compound	symmetry	functional	energy of mixing from In2O3 and Sc2O3 in the Pbcn structure [meV/atom]
ScInO3	Pna21	DFT (PBE)	16.99